Computed values

1. α-cristobalite SiO₂(101) with a single-silanol density of 4.9 nm⁻², band of the Si-O stretch of OH bonded to Si (the higher in wavenumber of 2 such; one mode per cell) at the reacting site after the step O-H* + HfCp(NMe2)3 → O-Hf(C5H5)(NMe2)2* + HNMe2, cell area 1.6 nm²: r2SCAN+rVV10 (remark: the product may have lower forms) bond length averaged over the stretching bonds 1.609 angstrom, Cartesian force constant of the bonded pair projected onto the bond axis 27.8 eV/Å², weight of the assigned motion in the band 76 %
2. Pca2₁ HfO₂ with Ca on 3.12% and Ta on 6.25% of the cation sites, zero pressure, one Hf₂₉Ta₂CaO₆₄ SQS: r2SCAN+rVV10 mean Z* of Ta 6.19 e, mean Z* of Hf 5.22 e, mean Z* of Ca 2.57 e, mean Z* of O -2.60 e
3. (110) diamond surface with H coverage, neutral S atom on C's site, 1.07 nm² surface cell: r2SCAN+rVV10 (remark: a carrier lies partly on the slab's underside; the reference's carrier lies at the surface, so it depends on that one's depth) average sulfur–host bond length in the first atomic layer of the surface 1.86 angstrom
4. monoclinic hafnium oxide in P2₁/c, no. 14, W-for-Hf substitution next to a Sr-for-Hf substitution, charge +1, spin 1/2, about C1 symmetry, nucleus: O with 2 Hf at 2.03 to 2.08 Å, 1 O at 2.07 Å and 1 Sr at 2.37 Å, with the most spin: HSE06 hybrid DFT (remark: this charge is never the stable one) local p-channel spin population (PAW-sphere projection) 0.456 electrons
5. 4H-silicon carbide, F-for-C substitution next to an Al-for-Si substitution, 4H polytype, charge 0, on the C site with 4 Si at 1.89 Å and the Si site with 4 C at 1.89 to 1.90 Å, atom: Al with 1 F at 1.85 Å and 3 C at 1.93 to 1.95 Å, part of the defect: HSE06 ΔSCF on r2SCAN geometries (remark: such values missed their lab check, which had only other elements) ΔEB(Al 2p) relative to Al_Si (q = -1) 1.49 eV
6. hexagonal boron nitride, O-for-N substitution next to an Al-for-B substitution, at the measured lattice, charge 0, spin 1/2, about Cs symmetry, nucleus: N with 3 B at 1.45 to 1.51 Å and 1 Al at 2.26 Å, 1.51 Å from the atom with the most spin: HSE06 hybrid DFT local p-channel spin population (PAW-sphere projection) 0.050 electrons
7. β-gallium oxide in C2/m, no. 12, Ti-for-Ga substitution next to a Li-for-Ga substitution, charge +2, spin 3/2, on the Ga site with 4 O at a mean 1.84 Å and the Ga site with 6 O at a mean 2.00 Å, about Cs symmetry, nucleus: O with 3 Ga at 1.86 to 1.99 Å, 4.9 Å from the atom with the most spin, mean of 2 alike: HSE06 hybrid DFT (remark: the ground state is unsure) local p-channel spin population (PAW-sphere projection) 0.129 electrons
8. orthorhombic titanium disilicide in Cmcm, no. 63, vacancy-assisted Sb migration, Si-site substitution plus Si vacancy, a < c < b cell convention: r2SCAN meta-GGA (remark: not checked against measurements; activation energies built on it missed their lab check) migration barrier within the (010) plane 1.27 eV, upper bound on the barrier to 3D long-range migration, Em 2.70 eV, highest transition-state energy among the impurity hops, referenced to the ground-state impurity–vacancy complex 0.89 eV